First-principles data

crystal  space group  functional  remark  bulk modulus [GPa]
ZrS2Br2  C2/m  rVV10  -  24
Y3LuCo4  Cm  SevenNet-l3i5 (machine-learned potential)  -  64
Hf2WAu  P4/mmm  GGA-PBEsol  -  171
AgNa2YCl6  R3  GGA-PBEsol  -  29
ZrTaRu2  P4/mmm  SevenNet-0 (machine-learned potential)  -  170
intermetallic YMn2Cu  R3m, no. 160  GGA-PBEsol  -  124
GeHgSe2  R3m  LDA  -  31
Ge3Ga3Sb3Se2S  P31m, no. 157  HSE06+D3(BJ)  -  36
intermetallic CuAu2Zn  I-4m2, no. 119  MACE-MPA-0 (machine-learned potential)  -  124
intermetallic TiAg2  P6/mmm, no. 191  GGA-PBEsol  -  131
intermetallic MoNi3  P63/mmc, no. 194  GGA-PBEsol  -  255
Mg2CdZn2S5  I-4m2  GGA-PBEsol  -  66
Sc2SnP (scandium tin phosphide)  Cmcm, no. 63  PET-OMat-S (machine-learned potential)  -  80
fergusonite yttrium niobate  C2/c, no. 15  PET-OMAD-S (machine-learned potential)  -  150
intermetallic SrIrZn  P-6m2, no. 187  GGA-PBEsol  -  74
Tl2CdGeS4  I-42m, no. 121  GGA-PBEsol  -  33
HfCuIn  Immm  PET-OMAD-S (machine-learned potential)  doubtful: the cell is unstable against strain in DFT  109
Sc3InGa2N6 (scandium indium gallium nitride)  P3m1, no. 156  PET-OMAD-S (machine-learned potential)  -  197
Rh2PdSi2 (rhodium palladium silicide)  P4/mbm, no. 127  GGA-PBEsol  -  235
Co4Al3GaGe4  I4mm  PET-OMat-S (machine-learned potential)  -  118
Ge7Si3C4  R3m, no. 160  PET-MAD-S 1.6 (machine-learned potential)  -  106
Ba2HfPtO6  Fm-3m  r²SCAN  -  180
In6PAs5  C222  PET-OMAD-S (machine-learned potential)  -  55
ZnCdAlGa3O8  P-1, no. 2  MACE-MPA-0 (machine-learned potential)  -  172
intermetallic Au2AgSn  I-4m2, no. 119  MACE-MPA-0 (machine-learned potential)  -  87
intermetallic MoIr  P4/mmm, no. 123  r²SCAN  -  335
ScTiRh  P4/nmm  GGA-PBEsol  -  109
HfZrMo2Ge2 (hafnium zirconium molybdenum germanide)  I4mm, no. 107  MACE-MPA-0 (machine-learned potential)  -  167
BaSrCdSb2  Cmc21  MACE-MPA-0 (machine-learned potential)  -  30
As4Se4IBr3  Cm, no. 8  MACE-MPA-0+D3(BJ) (machine-learned potential)  -  23
Ti4Cr4CN3  I4mm, no. 107  GGA-PBEsol  -  271
InAu2AsS4  P1, no. 1  GGA-PBEsol  -  17